Computed values

rhombohedral Na3ScCl6 in R3, No. 146; r²SCAN; computed minimum direct band gap 4.610 eV
TiSn2Se6, 2D slab, both in-plane lattice constants changed by +1%; PBEsol (remark: doubtful: the gap is so narrow that the bands may be crossed or inverted); computed minimum direct band gap 0.526 eV
triclinic C4H4GaI3N2 in P-1, No. 2; r²SCAN+D4; computed minimum direct band gap 2.545 eV
monoclinic ordered Ge0.375Sn0.375Si0.25 in Cm, No. 8, biaxially strained by +1.5% in the (001) plane; HSE06; computed minimum direct band gap 0.671 eV; energy relative to the unstrained structure 4.024 meV per atom; mean in-plane stress σ∥ (positive = tensile) 1.685 GPa
MgZn5S6 in C222, on the lattice of MgCd5S6; HSE06; computed minimum direct band gap 2.619 eV; hole conductivity effective mass (directional harmonic mean) 0.439 m_e
cubic SiCl4 in I-43m, No. 217, under 1.5 GPa; HSE06+D3; computed minimum direct band gap 7.453 eV; hole conductivity effective mass (directional harmonic mean) 1.651 m_e; median optical transition energy E_med 11.96 eV
monoclinic Cd2SnSe3S in Cm, No. 8, +1.2% uniaxial strain parallel to [001]; B3PW91; computed minimum direct band gap 2.436 eV
cubic Cs2NaNF6 in Fm-3m, No. 225, under 3 GPa; HSE06; computed minimum direct band gap 4.340 eV; hole conductivity effective mass (directional harmonic mean) 6.414 m_e
rhombohedral ordered Cd0.5Mg0.5Se0.5Te0.5 in R3m, No. 160; evGW@r²SCAN; computed minimum direct band gap 2.448 eV
tetragonal AgCuZnSiSe4 in I-4, No. 82; PBEsol+D3(BJ); computed minimum direct band gap 0.265 eV
orthorhombic CBr2Se4 in Pna21, No. 33, under 1.5 GPa; DD-RSH-CAM; computed minimum direct band gap 2.353 eV
orthorhombic C2H2N2S2 in Pbca, No. 61, under 4.5 GPa; evGW0@r²SCAN (remark: doubtful: the cells may differ in a second way, such as a distortion that only some of them made, so their differences needn't come from the stated change); computed minimum direct band gap 4.761 eV